According to r2SCAN shifted to the HSE06 gap + spin-orbit coupling, PaO(AsO4) (space group C2/c) has a static refractive index n(0) of 1.78, a clamped-ion dielectric permittivity ε(∞) of 3.18, a refractive index n (λ = 589 nm) of 1.81, an optical birefringence (λ → ∞) of 0.100, a birefringence Δn at 589 nm of 0.108 and an Abbe coefficient of 40.

At the r2SCAN shifted to the HSE06 gap level, Tl2C2O4 (space group P2_1/c) shows a static refractive index n(0) of 1.97, a clamped-ion dielectric permittivity ε(∞) of 3.90, a refractive index n (λ = 589 nm) of 2.04, an optical birefringence (λ → ∞) of 0.241, a birefringence Δn at 589 nm of 0.270 and an Abbe coefficient of 22.

According to r2SCAN shifted to the HSE06 gap, AmOS (space group Cmce) has a static refractive index n(0) of 2.61, a clamped-ion dielectric permittivity ε(∞) of 6.84, a refractive index n (λ = 589 nm) of 3.56, an optical birefringence (λ → ∞) of 0.146, a birefringence Δn at 589 nm of 0.357 and a direct-transition absorption onset at α = 1 × 10⁴ cm⁻¹ of 2.12 eV.

According to r2SCAN+U shifted to the HSE06 gap, CrCl2 (space group Pnnm) has a static refractive index n(0) of 1.82, a clamped-ion dielectric permittivity ε(∞) of 3.32, a refractive index n (λ = 589 nm) of 1.86, an optical birefringence (λ → ∞) of 0.098, a birefringence Δn at 589 nm of 0.107 and an Abbe coefficient of 26.

At the r2SCAN+rVV10 shifted to the HSE06 gap level, Al4(P2S6)3 (space group C2) shows a static refractive index n(0) of 2.46, a clamped-ion dielectric permittivity ε(∞) of 6.06, a refractive index n (λ = 589 nm) of 2.58, an optical birefringence (λ → ∞) of 0.362, a birefringence Δn at 589 nm of 0.428 and an Abbe coefficient of 17.

According to r2SCAN shifted to the HSE06 gap, KNpF5 (space group C2/c) has a static refractive index n(0) of 1.40, a clamped-ion dielectric permittivity ε(∞) of 1.95, a refractive index n (λ = 589 nm) of 1.40, an optical birefringence (λ → ∞) of 0.045, a birefringence Δn at 589 nm of 0.047 and an Abbe coefficient of 72.

At the r2SCAN shifted to the HSE06 gap + spin-orbit coupling level, NbHPo2 (space group R3m) shows a static refractive index n(0) of 4.03, a clamped-ion dielectric permittivity ε(∞) of 16.2, a refractive index n (λ = 589 nm) of 5.41, an optical birefringence (λ → ∞) of 0.498, a birefringence Δn at 589 nm of 1.849 and a direct-transition absorption onset at α = 1 × 10⁴ cm⁻¹ of 1.27 eV.

According to r2SCAN+rVV10 shifted to the HSE06 gap, P (space group Pm) has a static refractive index n(0) of 2.92, a clamped-ion dielectric permittivity ε(∞) of 8.54, a refractive index n (λ = 589 nm) of 3.48, an optical birefringence (λ → ∞) of 0.614, a birefringence Δn at 589 nm of 1.226 and a direct-transition absorption onset at α = 1 × 10⁴ cm⁻¹ of 2.17 eV. Experimentally, P (black phosphorus, Cmce) has a size of the birefringence of 0.245 (at 520 nm). Experimentally, P (isometric (colorless or yellow), I-43m) has a refractive index of 2.158 (at 486 nm).